{"compound": "TaC2", "space_group": "P6/mmm", "method": "PBEsol", "volume [Å^3/atom]": 8.9}
{"compound": "rock-salt LaSe", "space_group": "Fm-3m", "system": "+1.5% biaxial strain in the (001) plane", "method": "PET-OMat-S (machine-learned potential)", "remark": "without LO-TO splitting", "highest Γ-point phonon frequency [cm⁻¹]": 179}
{"compound": "AuInSb", "space_group": "P4/nmm", "method": "PBEsol", "remark": "without LO-TO splitting", "highest Γ-point phonon frequency [cm⁻¹]": 138}
{"compound": "rutile-type RuO2", "system": "+3% (001) biaxial strain, out-of-plane dimension fixed", "method": "PET-MAD-S 1.6 (machine-learned potential)", "strain energy per atom [meV per atom]": 27.36, "⟨σ_∥⟩ (tension positive) [GPa]": 13.13}